Computed values

gaseous ZrF(NMe2), name: (dimethylamido)fluorozirconium / G0W0@ωB97X-D3(BJ)//ωB97X-D3(BJ) (remark: not checked against measurements; a ground state's spin is unsure) / binding energy of occupied level 19, counted from the highest, with levels of like energy grouped: 37.8 eV
amorphous 1:3:2 indium-gallium-zinc oxide, Ga atom (bonded to 4 O; 3.47 Å from the defect) at an O vacancy (charge 0; the missing O was bonded to 2 In and 1 Ga; nearest metals In at 1.3 Å, In at 1.8 Å, Ga at 2.9 Å, Zn at 3.3 Å and Zn at 3.5 Å) / r2SCAN meta-GGA (remark: not checked against measurements; a learned potential made the glass; with the core hole its sign may differ) / Ga 1s binding energy shift in the initial-state approximation, relative to the Ga mean in the pristine film: -0.24 eV / initial-state contribution to the Ga 1s binding energy shift, referenced to the same atom with no defect present: -0.19 eV